First-principles data

1. Ga$_2$IrZr [Cmcm]: r2SCAN formation energy -0.77 eV per atom
2. Sn3Ge20 [Pm-3n]: r²SCAN+rVV10 formation energy 0.08 eV per atom
3. BrF$_3$Nb$_4$O$_{22}$Ta$_6$ [P1]: r²SCAN+D4 formation energy -2.96 eV per atom
4. Na8Ba3SrMg4(PO4)8 [P-3]: PBEsol formation energy -2.64 eV per atom
5. In$_{30}$MgMoO$_{32}$ [P4mm]: r2SCAN formation energy -1.54 eV per atom
6. CsScTeSe [P-3m1]: r²SCANh formation energy -1.68 eV per atom
7. Co$_3$SbSe$_2$Te$_3$ [P2$_1$]: r2SCAN formation energy -0.22 eV per atom
8. O$_{33}$Ta$_{28}$ [P4/mmm]: r2SCAN formation energy -2.27 eV per atom
9. Zn6Ti13O32 [P2/m]: HSE06 formation energy -2.73 eV per atom
10. AsLuO$_4$ [Cmcm]: r2SCAN formation energy -2.48 eV per atom
11. HfTa2SiB4 [P-6m2]: PBEsol formation energy -0.81 eV per atom
12. Ca6TiO8 [Fm-3m]: r2SCAN formation energy -3.28 eV per atom
13. AgAl$_{16}$Pb$_7$S$_{16}$Se$_{16}$ [P2]: HSEsol formation energy -0.95 eV per atom
14. CuNbRb$_2$Te$_4$ [Fddd]: r²SCAN+rVV10 formation energy -0.77 eV per atom
15. Be$_3$Cr$_2$Si [P4$_3$32]: r2SCAN formation energy -0.22 eV per atom
16. Cu13Ta4Nb8O36 [C2/m]: r2SCAN formation energy -2.13 eV per atom
17. Ni$_2$O$_{11}$Te$_2$W$_4$ [I4/mmm]: r2SCAN formation energy -1.81 eV per atom
18. CSn$_2$Ta$_2$ [P$\bar{3}$m1]: r2SCAN formation energy -0.22 eV per atom
19. CuLa$_3$Se$_7$Si [P6$_3$]: r²SCAN+rVV10 formation energy -1.70 eV per atom
20. CoNi$_3$Te$_8$ [P2/m]: r2SCAN formation energy -0.15 eV per atom
21. Zn2In3Sn2N7 [P3]: r²SCAN+rVV10 formation energy -0.09 eV per atom
22. Hf$_3$K$_4$N$_{16}$Ti$_9$ [Pm]: r2SCAN formation energy -1.55 eV per atom
23. Mg$_8$Se$_{14}$Sn$_3$ [P2/c]: r²SCAN+rVV10 formation energy -1.08 eV per atom
24. RbAgZrTeS2 [P21/m]: r2SCAN formation energy -1.29 eV per atom
25. LuSiTi [P4/nmm]: PBEsol formation energy -0.70 eV per atom
26. Ni$_2$SbZr [Pnma]: r2SCAN formation energy -0.41 eV per atom
27. Ti2VC3 [C2/m]: r2SCAN formation energy -0.84 eV per atom
28. BCrO$_3$ [Pnma]: HSE06 formation energy -2.40 eV per atom
29. AuCu$_2$PS$_4$ [I$\bar{4}$]: HSE06+D3 formation energy -0.23 eV per atom
30. BeMgTe$_4$Zn$_2$ [I$\bar{4}$]: r²SCAN+rVV10 formation energy -0.61 eV per atom
31. La [P6/mmm]: r²SCAN+rVV10 formation energy 0.01 eV per atom
32. Mg$_3$N$_3$Sc [P6$_3$/mmc]: r2SCAN formation energy -1.20 eV per atom